Calculated properties

cubic BAs (F-43m), interstitial C, in the lowest form on its migration path by r²SCAN (remark: not checked against measurements) -> minimum principal component of the elastic dipole tensor for q = 0 (positive = expansive) -2.2 eV, second-largest principal component of the elastic dipole tensor for charge state 0 (positive if the defect expands the lattice) 9.2 eV, largest principal value of the elastic dipole tensor in charge state 0 (positive for lattice expansion) 27.0 eV
bare, unpassivated NiSi(010) (space group No. 62, Pnma setting, b shortest), surface Ni atom (bonded to H and 4 Si, and to B of the adsorbate; 0.2 Å above the adsorbate-free surface's top heavy atom) beside intact adsorbed BH3, surface concentration Γ = 0.89 nm⁻² by RPBE ΔSCF on r²SCAN+rVV10 geometries (remark: its lab check passed, but had no case like this; the thin slab distorts; the surface is metastable, as it has a lower form; its calibration, in a metal, may not carry over) -> Ni 2p3/2 binding energy (referenced to the Fermi level, calibrated to one measured line) 853.06 eV